compound & space group & system & theory & remark & result \\
\hline
Ga2NAs & R3m & neutral vacancy on the gallium sublattice (4-fold site), vs. pure elements, 28 atoms/cell & PBEsol & - & formation energy E_f 0.48 eV \\
AuAgRb2Cs2P2 & C2 & - & PBEsol & - & formation energy per atom -0.38 eV per atom \\
Nb4N5 & I4/m & tin at the niobium position, 1-in-16 replacement & HSE06 & - & mean density of states in a window of roughly ±0.4 eV centred on E_F 0.140 states/eV per atom \\
In3Au6Sb2 & P2_1/c & (001) surface, t_film = 4.9 Å & OFR2 & doubtful: the cells may differ in a second way, such as a distortion that only some of them made, so their differences needn't come from the stated change & electron work function 4.35 eV \\
InCuPt2 & I4/mmm & (100) surface, t_film = 6.0 Å & r²SCAN & - & surface energy 1.60 J/m^2 \\
Sn6Cu2Au3Co & C2/m & (100) surface, t_film = 13.0 Å & r2SCAN+rVV10 & - & mean density of states in a window of roughly ±0.2 eV centred on E_F 0.475 states/eV per atom \\
Zn8TiMg3 & P3m1 & tin at the magnesium position (next to 4 Mg and 12 Zn), 1-in-9 replacement & PBEsol & - & mean density of states in a window of roughly ±0.4 eV centred on E_F 0.517 states/eV per atom \\
Y6Si2AsTe3 & P-1 & neutral vacancy on the yttrium sublattice (next to 3 Si and 3 Te), calculated in a cell of 36 atoms & HSE06 & - & mean density of states in a window of roughly ±0.4 eV centred on E_F 0.181 states/eV per atom \\
ordered Sn0.5Ge3.5C & I-4m2 & (100) surface, t_film = 7.4 Å & HSE06 & - & mean density of states in a window of roughly ±0.2 eV centred on E_F 0.167 states/eV per atom \\
Sn2YMg & I4/mmm & (100) surface, t_film = 6.8 Å & SCAN+rVV10 & - & mean density of states in a window of roughly ±0.2 eV centred on E_F 0.478 states/eV per atom \\
Pd4LaGe2 & P4_2/mnm & (001) surface, t_film = 3.9 Å & r²SCAN & doubtful & mean density of states in a window of roughly ±0.2 eV centred on E_F 0.878 states/eV per atom \\
Ga5PAs3Sb & Cm & - & PBEsol & - & calculated widest DOS gap near the Fermi level E_F 0.319 eV; calculated energy of the lowest unoccupied state relative to the highest occupied state 0.319 eV \\